{"formula": "clean Mo(110) surface", "case": "N atom (bonded to 2 C and Si, and to Mo of the surface) of intact adsorbed SiH3(NiPr2), coverage 0.89 per nm²", "xc": "PBEsol ΔSCF on r²SCAN+rVV10 geometries", "remark": "not checked against measurements; at best metastable, as a reacted form is lower", "N 1s binding energy plus the adsorbate-free surface's work function, minus the 1s binding energy of N bonded to 2 C and Si in gaseous SiH3(NiPr2) [eV]": -0.28}
{"formula": "pre-reaction complex of the gas-phase ligand exchange NbI5 + AlCl3 → NbClI4 + AlCl2I", "case": "singlet", "xc": "ωB97X-D3(BJ)", "S_rel (298 K, 1 bar, separated reactants as zero) [J/(mol K)]": -161.9, "Hirshfeld charge of the first reactant fragment [e]": 0.39}
{"formula": "B20 rhodium germanide", "case": "r2SCAN structure", "xc": "PBEsol + Boltzmann transport with a constant relaxation time", "remark": "the same calculation in r2SCAN missed its lab check on Hall coefficients for a constant mean free path; the mean Hall coefficient's sign depends on the scattering that is assumed", "ordinary Hall effect (OHE) coefficient at 295 K (weak field, negative for electrons) [×10⁻¹⁰ m³/C]": 15.2}
{"formula": "gas-phase dissociation SiH2MeCl → SiH2Me + Cl", "xc": "B2GP-PLYP-D3(BJ)//ωB97X-D3(BJ)", "remark": "not checked against measurements", "0 K bond dissociation energy [eV]": 4.74}